When an ordered monolayer of the amine C6H7N (R-NH2 → RNH2*, R = phenyl) on bare Co(0001) (3.17 molecules per nm², 1 per cell) is calculated with optB88-vdW on rev-vdW-DF2 geometries (remark: not checked against measurements; uncertain by about 0.2 μB), the change in spin moment of the ferromagnetic slab upon adsorption is -0.2 μB per molecule.